Computed values

At the r2SCAN level, K₂Pb(SeO₄)₂ in R3̄m shows a K 3p orbital occupancy per atom of 6.0, a potassium 3p band centre (filled states only, valence band top at zero) of -11.08 eV, a Pb 6s orbital occupancy per atom of 1.9, a lead 6s band centre (filled states only, valence band top at zero) of -5.02 eV, a Pb 6p orbital occupancy per atom of 0.8 and a lead 6p band centre (filled states only, valence band top at zero) of -2.97 eV.
According to r2SCAN, MgRh₆Zn₅ in Immm has a width of the hyperbolic frequency range of 0.00 eV and an average interband ε₂ between 800 and 2500 nm of 17.
According to r2SCAN + SOC, C₁₇H₁₄NOP in P1̄ has a VB spin splitting of 0.00 meV, a k-linear spin-splitting coefficient of the valence band of 0.00 eV Å, a spin-orbit-induced spin splitting in the conduction band of 0.00 meV and a k-linear conduction-band spin-splitting coefficient of 0.00 eV Å.
At the r2SCAN level, La₂Rh₃ZnP₄ in P4̄m2 shows an unscreened Drude plasma energy of 4.07 eV, a lowest unscreened intraband plasma energy over electric-field directions of 2.50 eV, a lowest plasmon energy of 16.56 eV, a solar absorptance αs (opaque) of 49 %, a visible light transmission (VLT) through a 10 nm film of 36 % and a width of the hyperbolic frequency range of 0.00 eV.
According to r2SCAN+rVV10 shifted to the HSE06 gap, YAgTe2 in R-3m has a refractive index n (λ → ∞) of 2.55, an ion-clamped dielectric constant of 6.49, a refractive index at a wavelength of 589 nm of 2.87, a static electronic birefringence of 0.210, a 589 nm birefringence of 0.214 and a direct absorption onset at α = 1 μm⁻¹ of 2.74 eV.
At the r2SCAN+U+rVV10 level, Ni(SO₄)₂ in C2/m shows an avg. Bader vol. (Ni) of 7.4 Å³, an avg. Bader vol. (S) of 3.6 Å³ and an avg. Bader vol. (O) of 14.8 Å³.
According to r2SCAN, HfMnGe in Pnma has a N(EF) with SOC of 0.26 per eV per atom.
At the r2SCAN level, Ca₂LaAg in P4mm shows a mean atomic volume of 34 Å³ per atom.
At the r2SCAN+rVV10 level, La₄SbAsSe₂ in P2/m shows a La 5d PDOS at EF (states/eV/La atom) of 0.59, a La 4f PDOS at EF (states/eV/La atom) of 0.11, a Sb 5s PDOS at EF (states/eV/Sb atom) of 0.001, a Sb 5p PDOS at EF (states/eV/Sb atom) of 0.092, an As 4s PDOS at EF (states/eV/As atom) of 0.002 and an As 4p PDOS at EF (states/eV/As atom) of 0.068.
According to r2SCAN, Y2RuSn2 in C2/m has a Sn 5p orbital occupancy per atom of 2.9 and an EF-referenced center of mass of the occupied Sn 5p partial DOS of -2.60 eV.
According to r2SCAN+rVV10, CsPbInSe3 in Cmcm has an In–Se nearest-neighbor distance of 2.55 Å, a Pb–Se nearest-neighbor distance of 3.07 Å and a Cs–Se nearest-neighbor distance of 3.63 Å.
At the r2SCAN level, Sc₂Co₃Pd in P6₃/mmc shows a magnitude of e²qQ/h at the Co site of 9.88 MHz, a maximum cobalt nuclear quadrupole resonance (NQR) frequency of 2.11 MHz, an electric field gradient Vzz at Pd of -13.3 ×10²¹ V/m², a ηQ(Pd) of 0.00, a magnitude of e²qQ/h at the Pd site of 213 MHz and a maximum palladium nuclear quadrupole resonance (NQR) frequency of 63.8 MHz.